When K2 O1 S3 U1 (space group #71) is calculated with r2SCAN+rVV10, the mean net atomic charge of K from Bader analysis is 0.83 e, the mean net atomic charge of U from Bader analysis is 2.45 e, the mean net atomic charge of O from Bader analysis is -1.08 e and the mean net atomic charge of S from Bader analysis is -1.01 e.
When the Ti-V-Ir compound TiVIr6 (space group #123) is calculated with r2SCAN, the mean net atomic charge of Ti from Bader analysis is 1.64 e, the mean net atomic charge of V from Bader analysis is 1.42 e and the mean net atomic charge of Ir from Bader analysis is -0.51 e.
When the Mg-In-Sn compound Mg6InSn12 (space group #148) is calculated with r2SCAN, the mean net atomic charge of Mg from Bader analysis is 1.46 e, the mean net atomic charge of In from Bader analysis is -0.73 e and the mean net atomic charge of Sn from Bader analysis is -0.67 e.
We ran r2SCAN on Ca5MoN5 (space group Pbcm) and found that its mean net atomic charge of Ca from Bader analysis is 1.40 e, its mean net atomic charge of Mo from Bader analysis is 2.04 e and its mean net atomic charge of N from Bader analysis is -1.75 e.
We ran r2SCAN+U on Ce2Zr2O7 (space group Fd-3m) and found that its mean net atomic charge of Ce from Bader analysis is 2.16 e, its mean net atomic charge of Zr from Bader analysis is 2.68 e and its mean net atomic charge of O from Bader analysis is -1.38 e.
When the Mg-Pt compound Mg5Pt (space group #189) is calculated with r2SCAN, the mean net atomic charge of Mg from Bader analysis is 1.35 e and the mean net atomic charge of Pt from Bader analysis is -4.62 e.
When C13H15NO (space group #2) is calculated with r2SCAN+rVV10, the mean net atomic charge of C from Bader analysis is 0.13 e, the mean net atomic charge of H from Bader analysis is 0.06 e, the mean net atomic charge of O from Bader analysis is -1.25 e and the mean net atomic charge of N from Bader analysis is -1.36 e.
When potassium sodium indium chloride (K2Na3InCl6) (space group #12) is calculated with r2SCAN+rVV10, the mean net atomic charge of K from Bader analysis is 0.84 e, the mean net atomic charge of Na from Bader analysis is 0.88 e, the mean net atomic charge of In from Bader analysis is 0.76 e and the mean net atomic charge of Cl from Bader analysis is -0.85 e.
We ran r2SCAN on BaRhIrGa2 (space group I-4m2) and found that its mean net atomic charge of Ba from Bader analysis is 1.30 e, its mean net atomic charge of Rh from Bader analysis is -0.64 e, its mean net atomic charge of Ir from Bader analysis is -1.04 e and its mean net atomic charge of Ga from Bader analysis is 0.19 e.
We ran r2SCAN+rVV10 on the K-In-Bi compound K11In6Bi9 (space group #2) and found that its mean net atomic charge of K from Bader analysis is 0.75 e, its mean net atomic charge of In from Bader analysis is 0.15 e and its mean net atomic charge of Bi from Bader analysis is -1.02 e.
We ran r2SCAN on strontium scandium platinum arsenide (Sr2ScPt3As4) (space group #115) and found that its mean net atomic charge of Sr from Bader analysis is 1.44 e, its mean net atomic charge of Sc from Bader analysis is 1.57 e, its mean net atomic charge of Pt from Bader analysis is -0.87 e and its mean net atomic charge of As from Bader analysis is -0.46 e.
We ran r2SCAN on the Mn-Cu-Sn compound Mn2CuSn2 (space group #51) and found that its mean net atomic charge of Mn from Bader analysis is 0.36 e, its mean net atomic charge of Cu from Bader analysis is -0.20 e and its mean net atomic charge of Sn from Bader analysis is -0.26 e.
We ran r2SCAN on the Hf-Pt compound Hf3Pt4 (space group #148) and found that its mean net atomic charge of Hf from Bader analysis is 1.91 e and its mean net atomic charge of Pt from Bader analysis is -1.43 e.
When the Pd-Pt-Bi compound Pd3Pt2Bi2 (space group #12) is calculated with r2SCAN, the mean net atomic charge of Pd from Bader analysis is -0.15 e, the mean net atomic charge of Pt from Bader analysis is -0.53 e and the mean net atomic charge of Bi from Bader analysis is 0.76 e.
We ran r2SCAN on Au8 Ge1 Sb2 (space group #12) and found that its mean net atomic charge of Au from Bader analysis is -0.25 e, its mean net atomic charge of Ge from Bader analysis is 0.61 e and its mean net atomic charge of Sb from Bader analysis is 0.68 e.
We ran r2SCAN+rVV10 on C24H14O4 (space group #2) and found that its mean net atomic charge of C from Bader analysis is 0.15 e, its mean net atomic charge of H from Bader analysis is 0.09 e and its mean net atomic charge of O from Bader analysis is -1.19 e.
We ran r2SCAN on the Co-Al compound CoAl3 (space group #62) and found that its mean net atomic charge of Co from Bader analysis is -4.78 e and its mean net atomic charge of Al from Bader analysis is 1.59 e.
When potassium mercury indium chloride (KHgInCl6) (space group #163) is calculated with r2SCAN+rVV10, the mean net atomic charge of K from Bader analysis is 0.87 e, the mean net atomic charge of Hg from Bader analysis is 0.98 e, the mean net atomic charge of In from Bader analysis is 1.76 e and the mean net atomic charge of Cl from Bader analysis is -0.60 e.
We ran r2SCAN on gadolinium hafnium nitride (GdHfN2) (space group #166) and found that its mean net atomic charge of Gd from Bader analysis is 1.62 e, its mean net atomic charge of Hf from Bader analysis is 2.22 e and its mean net atomic charge of N from Bader analysis is -1.92 e.
When barium copper niobium oxide (Ba4CuNb3O12) (space group #229) is calculated with r2SCAN, the mean net atomic charge of Ba from Bader analysis is 1.60 e, the mean net atomic charge of Cu from Bader analysis is 0.90 e, the mean net atomic charge of Nb from Bader analysis is 2.77 e and the mean net atomic charge of O from Bader analysis is -1.30 e.
When francium scandium sulfide (Fr3ScS3) (space group #12) is calculated with r2SCAN+rVV10, the mean net atomic charge of Fr from Bader analysis is 0.79 e, the mean net atomic charge of Sc from Bader analysis is 1.79 e and the mean net atomic charge of S from Bader analysis is -1.39 e.
We ran r2SCAN+rVV10 on KMnAs (space group P4/nmm) and found that its mean net atomic charge of K from Bader analysis is 0.73 e, its mean net atomic charge of Mn from Bader analysis is 0.79 e and its mean net atomic charge of As from Bader analysis is -1.53 e.
When sodium titanium vanadium chloride (NaTiVCl6) (space group #15) is calculated with r2SCAN+U, the mean net atomic charge of Na from Bader analysis is 0.90 e, the mean net atomic charge of Ti from Bader analysis is 1.93 e, the mean net atomic charge of V from Bader analysis is 1.47 e and the mean net atomic charge of Cl from Bader analysis is -0.72 e.
We ran r2SCAN on nickel rhodium germanide (Ni6RhGe) (space group #12) and found that its mean net atomic charge of Ni from Bader analysis is 0.02 e, its mean net atomic charge of Rh from Bader analysis is -0.30 e and its mean net atomic charge of Ge from Bader analysis is 0.15 e.